DFT results

Crystal & Case & Method & Remark & Activation barrier (from the adsorbed state) [eV] & Transition-state energy (relative to the separated reactants) [eV] \\
\hline
Si0.5Ge0.5(100)-(2×1) slab with one H adsorbed on each atom of the surface dimers & reaction Ge-H* + RuCp2 → Ge-Ru(C5H5)* + CpH (RuCp2 = bis(cyclopentadienyl)ruthenium), 1.22 nm² cell & optB88-vdW//r2SCAN+rVV10 & r2SCAN+rVV10 missed its lab check on barriers; one random arrangement of the alloy & 1.66 & 0.96 \\